reaction 19/2 ScSi(s) + Sc(MeCp)3(g) → 21/2 ScH2(s) + 19/2 SiC(s) + 17/2 C(s); optB88-vdW//rev-vdW-DF2 (remark: this method missed its lab check, putting depositions too far uphill); electronic reaction energy -11.31 eV; reaction free energy with each gas at 1 bar (200 °C) -10.55 eV; reaction free energy with each gas at 1 bar (300 °C) -9.98 eV; reaction free energy with each gas at 1 bar (400 °C) -9.41 eV
Ge, aluminum–nitrogen complex (Al$_{\mathrm{Ge}}$–N$_{\mathrm{Ge}}$), μ$_{tot}$(q = -1) = 1 μB, μ$_{tot}$(q = -2) = 0 μB; DD-r2SCAN (remark: one charge is never the lowest (negative U); such values missed their lab check); vertical photoionization energy (electron release from charge -2) 0.53 eV; vertical emission energy if radiative (hole capture at charge -2) 0.18 eV
gas-phase ligand exchange Rh(EtCp)(CO)2 + AlH3 → RhH(CO)2 + AlH2(EtCp); ωB97X-D3(BJ); transition-state entropy at 298 K and 1 bar (relative to the separated reactants, singlet path, step 2 of 2) -159.9 J/(mol K); zero-point contribution to the transition-state enthalpy (relative to the separated reactants, singlet path, step 2 of 2) 6.9 kJ/mol
OsSi [#221], freestanding 1.1 nm thick membrane with (111) surface orientation, made, atomic layers: 13, termination: Si on both faces; PBEsol on rescaled r2SCAN geometries (remark: this method missed its lab check on elements' work functions); work function 5.15 eV
bare Si$_{0.5}$Ge$_{0.5}$(100) in the p(2×2) buckled-dimer reconstruction, N atom (bonded to H and 2 Si, and to Si of the surface) of intact adsorbed SiMe3(NHSiMe3), at a coverage of 0.82/nm²; HSE06 ΔSCF on r2SCAN+rVV10 geometries (remark: not checked against measurements; one random arrangement of the alloy); core-level N 1s binding-energy shift (relative to N bonded to H and 2 Si in gaseous SiMe3(NHSiMe3)) 1.37 eV
gaseous BF3(thf), name: trifluoro(tetrahydrofuran)boron; G0W0@ωB97X-D3(BJ)//ωB97X-D3(BJ); binding energy of occupied level 1 (counted from the highest, with levels of like energy grouped) 12.1 eV; binding energy of occupied level 2 (counted from the highest, with levels of like energy grouped) 13.4 eV; binding energy of occupied level 3 (counted from the highest, with levels of like energy grouped) 13.7 eV; binding energy of occupied level 4 (counted from the highest, with levels of like energy grouped) 13.7 eV; binding energy of occupied level 5 (counted from the highest, with levels of like energy grouped) 14.3 eV; binding energy of occupied level 6 (counted from the highest, with levels of like energy grouped) 14.3 eV
adsorbate-free In$_{2}$O$_{3}$(111) in the bixbyite structure, C atom (bonded to 3 H and Si; C-Si 1.86 Å) of intact adsorbed SiMe3(NMe2), at a coverage of 0.56/nm²; PBEsol ΔSCF on r2SCAN+rVV10 geometries (remark: its lab check passed, but had no case like this); core-level C 1s binding energy (from the vacuum level of the adsorbate-free surface, calibrated to one measured line) 289.20 eV
a-InGaO (In:Ga = 2:1), O atom (bonded to 2 In and 1 Ga; 3.00 Å from the defect) at an O vacancy holding two H (charge +2; as one H on metal and a hydroxyl; the missing O was bonded to 1 In and 2 Ga; nearest metals Ga at 2.0 Å, Ga at 2.1 Å, In at 2.4 Å, In at 3.0 Å and Ga at 3.7 Å); LAK on r2SCAN geometries (remark: such values missed their lab check; a learned potential made the glass); quadrupole coupling C_Q of ¹⁷O 4.05 MHz
pristine rutile GeO$_{2}$(110) after adsorption of 1.9 HBr/nm², reaction HBr(g) → HBr(surface, split or whole), 1.07 nm² supercell; r2SCAN+rVV10 (remark: not checked against measurements; sensitive to the slab's thickness); mean reaction energy (from zero up to this coverage) -1.92 eV; mean reaction energy (from 0.9 per nm² up to this coverage) -1.92 eV
COOH(ads) on C$_{6}$H$_{6}$-precovered Mo(110) with a C$_{6}$H$_{6}$ areal density of 1.7 × 10^14 cm⁻², supercell area of 1.75 nm²; optB88-vdW//rev-vdW-DF2 (remark: the same calculation in rev-vdW-DF2 missed its lab check on clean surfaces); formation energy (against H2O(g), CH4(g) and H2(g)) 0.43 eV
CoSi$_{2}$ [#225], solute Ca atoms, rich limits from the elemental reference phases or the onset of spontaneous vacancy formation, neglecting secondary compound phases; RPBE on r2SCAN geometries (remark: the same calculation in r2SCAN missed its lab check; this route is in doubt); equilibrium activation energy of diffusion by Si vacancies, from its most stable site (Co-rich) 1.55 eV; equilibrium activation energy of diffusion by Si vacancies, from its most stable site (Si-rich) 2.17 eV
($\bar{1}$11) surface of monoclinic ZrO$_{2}$, originally clean, then Cl-substituted (O replaced by 2 Cl, 3.0 per nm²), recoil ejection of Zr from the surface, outward normal kick, Zr site with 4 Zr-O and 2 Zr-Cl bonds to the surface, 2.35 Å down from the uppermost atom, 1.33 nm² surface cell at 0 K; PBEsol on r2SCAN geometries (remark: not checked against measurements; the free atom's calculated spin isn't the real one's); frozen-atom removal energy (to take neutral Zr far away with every atom frozen) 22.67 eV